First-principles data

Calculations on CrV2S6 in C2/m with r2SCAN+D3(BJ) yield a net spin moment of 0.5 Bohr magnetons per atom. With GGA-PBEsol, we obtain for bromine at the iodine position (BrI) in a sheet of NbO2I (with 25% bromine) (remark: doubtful) an ionization potential (IP) of 5.9 eV. With optB88-vdW, we obtain for a two-dimensional crystal of CdPb2O2Cl2 in C2/m (2-layer) a reciprocal of the direction-averaged inverse hole effective mass of 1.830 m₀. Calculations on KHfO3 in C2/c with SevenNet-l3i5 (machine-learned potential) yield a ΔHf of -2.6 eV/atom. Calculations on Th3Pt4 in R-3 with PET-OMat-S (machine-learned potential) yield a C44 of 30.69 GPa and a νH of 0.408. With SevenNet-l3i5 (machine-learned potential), we obtain for Cd substituting for Ga (next to 3 As and 1 P) in Ga3Al2P2As3 in C2 (1 in 9) a ΔE_sub of 0.8 eV. Calculations on the (110) surface of IrRhCoAl3 in P4mm (4.2 Å film) with r²SCAN (remark: doubtful) yield a N(E) within ~0.2 eV of EF of 0.533 states/eV per atom. With vdW-DF, we obtain for zirconium at the yttrium position (ZrY) (9-fold site) in Y2I3 in C2/m (substituted fraction x = 1/12) (remark: doubtful: it includes the strain energy of another functional's geometry) a ΔE_sub of 1.3 eV. Calculations on the (100) surface of LaSnO in P4/nmm (8.1 Å film) with HSE yield a calculated bandgap of 0.0 eV. With PET-MAD-S 1.6 (machine-learned potential), we obtain for CuRbF3 in I4/mcm a Voigt–Reuss–Hill shear modulus of 17.53 GPa, a Hill Young's modulus EH of 46.20 GPa, a C11 of 64.51 GPa, a C12 of 6.63 GPa, a C13 of 41.10 GPa and a C33 of 138.5 GPa. Calculations on a (100) film of ZrIrSi (about 13 Å thick, with Pb for the outermost Si) with r²SCAN yield a vacuum work function of 4.1 eV. Calculations on SnSi5C2Ge4 in P3m1 with GFN1-xTB (tight binding) yield a N(E) within ~0.4 eV of EF of 0.109 states/eV per atom. With HSE, we obtain for In4Sr2Ba3(10-11) surface in P-3m1 (13.8 Å thick) (remark: doubtful: it includes the strain energy of another functional's geometry) a surface energy of 0.5 J m-2. With HSE, we obtain for a thin (001)-oriented layer of ZnMgSr (thickness t ≈ 8 Å (ordered-cell indices), Ba substitution at the outermost Sr sites) a calculated bandgap of 0.0 eV. With HSE, we obtain for ordered MgS0.2Se0.8(0 1 0) surface in Immm (5.4 Å thick) a mean nearest-neighbour (NN) spacing of 2.604 Å, a film thickness (nucleus to nucleus) of 3.219 Å and a minimum distance between any two atoms of 2.498 Å. With DFT-LDA, we obtain for CoCaSi in P4/nmm a N(E) within ~0.2 eV of EF of 0.597 states/eV per atom. With HSE12s, we obtain for the (100) surface of Sc2CuGa2 in P4/mbm (12.9 Å film) a vacuum work function of 3.4 eV. Calculations on a sheet of Hf2S3Te in C2/m (2 layers) with r2SCAN+D3(BJ) yield an ionization potential (IP) of 5.2 eV. Calculations on a neutral vacant bismuth site (VBi) in BiSr2F2 in I4/mmm (25 atoms/cell) with GGA-PBEsol yield a N(E) within ~0.4 eV of EF of 0.210 states/eV per atom. Calculations on the (001) surface of YScO3 in Pnma (5.4 Å film) with HSE12 yield an ionization potential (IP) of 7.0 eV. With r2SCAN+rVV10, we obtain for W4C3 in R-3m a cell volume per atom of 11 A^3/atom. Calculations on gallium at the germanium position (GaGe) (site 5 of 8) in Sn3Ge8Si3 in Cm (substituted fraction x = 1/16) with PET-MAD-S 1.6 (machine-learned potential) yield a ΔE_sub of -0.2 eV. Calculations on WTiSi(0 0 1) surface in Pnma (8.0 Å thick) with r2SCAN+SOC yield a N(E) within ~0.2 eV of EF of 0.586 states/eV per atom. Calculations on a neutral vacant manganese site (VMn) in MnO in R-3m (-3.6% biaxial (0001) strain, 28-atom supercell, O-rich conditions) with GGA-PBEsol yield an E_f of -3.1 eV. Calculations on Cu3Ni2Co2(0001) surface in R-3m (14.3 Å thick) with r²SCAN yield a surface energy of 1.9 J m-2. Calculations on NiAuSb in F-43m with GGA-PBEsol yield a bulk elastic modulus of 128 GPa. Calculations on In6Zr5Y in Immm with GGA-PBEsol (remark: without LO-TO splitting) yield a highest-frequency Γ mode without LO–TO splitting of 196 cm-1. Calculations on SnPdZr in Pnma with rev-vdW-DF2 (remark: doubtful: it includes the strain energy of another functional's geometry) yield a ΔHf of -0.6 eV/atom. With r²SCAN, we obtain for Ba4N2HBr(11-20) surface in R-3m (4.0 Å thick) an ionization potential (IP) of 2.2 eV. With BEEF-vdW, we obtain for a neutral vacant scandium site (VSc) (6-fold site) in Sc5CSe4 in I4/m (30 atoms/cell) a N(E) within ~0.4 eV of EF of 0.455 states/eV per atom. Calculations on the (100) surface of Ca2Rh2Zn in C2/c (14.1 Å film) with MACE-MPA-0 (machine-learned potential) yield a surface energy of 1.0 J m-2. With HSE, we obtain for copper at the vanadium position (Cu_V) in 211 MAX phase AlV2C (substituted fraction x = 1/16) a ΔE_sub of 2.7 eV.